DFT-r2SCAN predicts that the (001) surface of ZrGe (Pnma) has a work function φ of 3.75 eV.